Calculated properties

Calculations on CuAgMnSiS4 (I-4, #82) with WC (remark: doubtful: it includes the strain energy of another functional's geometry) yield an enthalpy of mixing ΔH_mix from the I-42m end members Cu2MnSiS4 and Ag2MnSiS4 of 4.918 meV atom⁻¹.